Hf9 Mo4 Ni1 [No. 194], O interstitial by r2SCAN -> binding energy for single-O insertion 5.77 eV, relaxation volume of one O interstitial 1.0 Å3, difference in total cell magnetic moment (with minus without one interstitial O atom) 0.00 μ_B
Co2 Ir7 Mn1 [No. 6] by r2SCAN -> modulus of elasticity in shear 175 GPa, Young's modulus 439 GPa
La8LuSc7SbAsSe12S8Br2 [P1], (20-1) surface by r2SCAN -> surface formation energy 0.7 J m⁻²
Mg6 O9 V2 [No. 162] by r²SCAN+U -> formation energy from the elements -2.8 eV/atom
β-gallium germanium telluride by r²SCAN+D4 -> modulus of elasticity in shear 21 GPa, Young's modulus 51 GPa
Zr2Si3 [Pmma], (100) surface by r2SCAN -> vacuum work function 4.0 eV
La3Si2 [P4/mbm] by r2SCAN -> mean atomic volume 28 Å³ per atom
Ge2 Sn1 [No. 63] by r2SCAN -> mean atomic volume 27 Å³ per atom